tetragonal Ti4Fe (space group I4/m, #87) ((001) in-plane biaxial strain of +1.6%, no out-of-plane cell relaxation) was studied in MACE-MPA-0 (machine-learned potential), where its frequency of the lowest Γ-point optical mode (negative values denote imaginary frequencies) equals 80.27 cm^-1.
trigonal CaMg5As4 (space group P-3m1, #164) was studied in optB88-vdW, where its frequency of the lowest Γ-point optical mode (negative values denote imaginary frequencies) equals 54.76 cm^-1.